crystal; symmetry; method; remark; energy of mixing from Ag2GeS2Te and Cu2GeS2Te in the Imm2 structure [meV/atom]
AgCu3Ge2S4Te2; P1, no. 1; DFT (LDA); doubtful: it includes the strain energy of another functional's geometry; 2.677